A neutral selenium vacancy (V_Se) (site 2 of 4) in Mg4CdZnSe6 (P2/m) (48-atom simulation cell) was studied in DFT-r2SCAN, where its calculated widest gap near the Fermi level equals 0.961 eV and its calculated gap between filled and empty levels equals 0.961 eV. Within r2SCAN+rVV10, SrHfV2O8 (C2/m) is found to have a calculated widest gap near the Fermi level of 3.531 eV and a calculated gap between filled and empty levels of 3.531 eV.